We ran r²SCAN on Ba3BiSnO4 (Pmmn) and found that its calculated energy band gap is 0.00 eV. We ran HSE on Sc₄Be₁₀Sr₅O₂₁ (Imm2, No. 44) and found that its calculated energy band gap is 2.92 eV. We ran HSE06+D3 on IrBi₂Se₅ (C2/m, No. 12) and found that its calculated energy band gap is 0.89 eV. We ran HSE on AuCuAgNaS₂ (Cc, No. 9) and found that its calculated energy band gap is 2.23 eV. We ran r²SCAN on TcCuN₂ (P6̄m2, No. 187) and found that its calculated energy band gap is 0.35 eV. When Ga₂GeSi₂Te₃ (R3m, No. 160) is calculated with HSE, the calculated energy band gap is 0.50 eV. When scandium fluoride (ScF₃) (P6₃22, No. 182) is calculated with HSE, the calculated energy band gap is 9.08 eV. We ran HSE on NbOsK₂O₆ (Fm3̄m, No. 225) and found that its calculated energy band gap is 0.45 eV. When Os₂HfScBi₂KO₁₂ (R3, No. 146) is calculated with HSE, the calculated energy band gap is 1.75 eV. We ran r²SCAN on WGe (P4/nmm) and found that its calculated energy band gap is 0.00 eV. When Ru₃MnSi₆ (P4̄c2, No. 116) is calculated with r²SCAN, the calculated energy band gap is 0.15 eV. We ran r²SCAN on calcium nitride fluoride (Ca₂NF) (R3̄m, No. 166) and found that its calculated energy band gap is 2.47 eV. When Mn₃YO₅ (P6₃/mmc, No. 194) is calculated with r2SCANh, the calculated energy band gap is 1.45 eV. We ran HSE on HgAgCl₄ (P2₁/c, No. 14) and found that its calculated energy band gap is 1.33 eV. We ran HSE on TcFe₁₀NiBaO₁₉ (P6₃mc, No. 186) and found that its calculated energy band gap is 2.29 eV. When Fe₂BaS₄ (Cccm, No. 66) is calculated with HSE, the calculated energy band gap is 2.60 eV.